Calculated properties

MoP2(100) surface (C2/m, monoclinic), 11.1-Å-thick slab / PET-OMAD-S (machine-learned potential) / surface energy: 1.70 J/m²